Calculated properties

At the the RPA on the rivals' mixture (on r2SCAN's orbitals) level, LiCdCl3 (#11) shows an energy relative to the competing phase assemblage in the random-phase approximation of 12 meV/atom. At the the RPA on the rivals' mixture (on r2SCAN's orbitals) level, SrS2 (#140) shows an energy relative to the competing phase assemblage in the random-phase approximation of -10 meV/atom. According to the RPA on the rivals' mixture (on r2SCAN's orbitals), SrNb2O4 (#57) has an energy relative to the competing phase assemblage in the random-phase approximation of -32 meV/atom. At the the RPA on the rivals' mixture (on r2SCAN's orbitals) level, CaC2O2N2 (R3c) shows an energy relative to the competing phase assemblage in the random-phase approximation of 55 meV/atom. At the the RPA on the rivals' mixture (on r2SCAN's orbitals) level, NaLi3(NH2)4 (#82) shows an energy relative to the competing phase assemblage in the random-phase approximation of -1 meV/atom.